zirconium silicate (I4_1/amd, no. 141), Si-site Ce, with the pure elements as reservoirs by HSE06 (remark: a hybrid suits this metal reservoir poorly; not checked against measurements) => formation energy with Fermi level in mid gap 2.01 eV, most stable charge with Fermi level in mid gap 0.00 e, formation energy with Fermi level at valence band top (charge +2) -0.35 eV, formation energy with Fermi level at valence band top (charge 0) 2.01 eV, formation energy with Fermi level at valence band top (charge -1) 6.58 eV, formation energy with Fermi level at valence band top (charge -2) 12.91 eV
HZO (P2_1, no. 4), Zr-site Ag, an ordered alloy, with the pure elements as reservoirs by r2SCAN with HSE06 band edges (remark: not checked against measurements) => formation energy with Fermi level in mid gap 10.49 eV, most stable charge with Fermi level in mid gap -2 e
GaAl3P4 (P-43m), Sb on Al's site, an ordered alloy, with the pure elements as reservoirs by r2SCAN with HSE06 band edges (remark: not checked against measurements) => formation energy with Fermi level in mid gap 3.08 eV, most stable charge with Fermi level in mid gap 2 e
rhombohedral bismuth selenide, Bi-site Na, with the pure elements as reservoirs by r2SCAN+rVV10 with HSE06 band edges (remark: not checked against measurements) => formation energy with Fermi level in mid gap -0.68 eV, most stable charge with Fermi level in mid gap -2 e